DFT results

[r2SCAN] As2SeS2, isolated sheet (remark: doubtful: it includes the strain energy of another functional's geometry): mixing energy relative to isostructural As2S3 and As2Se3 sheets = 5.065 meV/atom